- Ga₂TeSe (No. 160): PBEsol+D3(BJ) (remark: without LO-TO splitting) highest optical phonon frequency at Γ 305 cm-1
- gamma-TiAl (No. 123): PET-OMat-S (machine-learned potential) (remark: without LO-TO splitting) highest optical phonon frequency at Γ 290 cm-1